DFT results

crystal	space group	system	functional	result
Ta₅NbC₂N₄	Cm	+3% uniaxial strain parallel to [001]	DFT (PBE)	electronic density of states near the Fermi level (within about 0.4 eV) 0.239 states/eV per atom; strain energy 12.59 meV/atom; applied uniaxial stress (σ > 0 for tension) 11.47 GPa
Mg10TlAl	C2	on the lattice of Mg10TlIn	DFT (PBE)	electronic density of states near the Fermi level (within about 0.4 eV) 0.415 states/eV per atom
strontium zirconium ruthenium oxide Sr₂ZrRuO₆	P4/mbm	+2% uniaxial strain parallel to [110]	DFT-LDA	electronic density of states near the Fermi level (within about 0.4 eV) 0.374 states/eV per atom; strain energy 3.229 meV/atom; applied uniaxial stress (σ > 0 for tension) 4.280 GPa
lanthanum ruthenium platinum boride La₂Ru₃Pt₃B₄	P6/mmm	(101̄0)-plane biaxial strain: -3%, cell clamped out of plane	optB88-vdW	electronic density of states near the Fermi level (within about 0.4 eV) 0.420 states/eV per atom